First-principles data

Crystal; Symmetry; Case; Method; Remark; Result; experimental value
monoclinic CsF₆Ge₂K; Pm, no. 6; -; PBEsol; doubtful: two programs disagree under PBEsol; computed band gap 3.49 eV; -
trigonal CaClNSr; P3̄m1, no. 164; -; SG4; -; "lowest optical phonon at the zone centre (negative if imaginary) 51.54 cm⁻¹; mean electronic relative permittivity 4.787; long-wavelength refractive index (mean over directions) 2.188; birefringence (extraordinary less ordinary index) -0.102"; -
hexagonal Ge₂SiTa₃Ti₃; P6̄2m, no. 189; -; OFR2; -; density of states within about 0.2 eV of the Fermi level 0.802 states/eV per atom; -
alpha-SrSiO3; C2/c; -0.8% biaxial strain in the (100) plane; PET-OMAD-S (machine-learned potential); without LO-TO splitting; highest zone-center phonon 1117 cm-1; -
monoclinic AlGaS₂Se; Cm, no. 8; under biaxial strain of +1% in the (100) plane; PBEsol; -; static dielectric constant 9.4; -
trigonal Ca₂Mg₆N₆Sr; P3̄1m, no. 162; -; PET-OMAD-S (machine-learned potential); -; "transverse speed of sound in a polycrystal 4.946 km/s; elastic Debye temperature 683.3 K"; -
cubic F₂Pb; Fm3̄m, no. 225; -; HSE06+BSE; -; "binding energy of the lowest direct exciton 0.824 eV; refractive index at 589 nm with excitons 2.019"; refractive index 1.7599 (β, at 643.847 nm, 291.65 K)
BaZnSi; P63/mmc; -; TM; -; formation energy -0.38 eV/atom; -
monoclinic Ca₃Ga₂Sb₄; C2/c, no. 15; -; HSE06; -; computed band gap 0.32 eV; -
triclinic As₂BeMgP₂PbSn; P1, no. 1; -; HSE06; -; formation energy -0.22 eV/atom; -
tetragonal FeIr₃; P4/mmm, no. 123; under biaxial strain of +3.6% in the (110) plane; HSE06; -; "density of states within about 0.4 eV of the Fermi level 0.755 states/eV per atom; highest zone-centre vibration of the computed cell 193.0 cm⁻¹; largest spin moment on one atom 3.740 μB; energy relative to the unstrained cell 64.16 meV/atom; mean in-plane stress, positive in tension 19.41 GPa"; -
CrB-type SiY; -; uniaxial strain ∥ [100]: -0.8%; r2SCAN+D3(BJ)-ATM; -; volume 21.4 Å³/atom; -